SrCuZnGe2 [P4/nmm], (100) surface, 6.4 Å film
functional: r2SCAN
mean nearest-neighbor separation: 2.644 Å
film thickness measured between the outermost atomic centers: 4.682 Å
minimum atomic pair distance r_min: 2.391 Å

(0 0 1) B1 yttrium monoselenide surface, 5.7 Å film
functional: WC
remark: doubtful: it includes the strain energy of another functional's geometry
surface energy γ: 0.49 J/m²